Computed values

We ran PBE0 on the barium–niobium complex (BaHf–NbHf) in baddeleyite-type hafnium oxide (remark: the host may rearrange around Ba_Hf–Nb_Hf(+1); the host may rearrange around Ba_Hf(0)) and found that its association energy for Ba_Hf^× + Nb_Hf^• → (Ba_Hf-Nb_Hf)^• (positive means attraction) is 0.39 eV.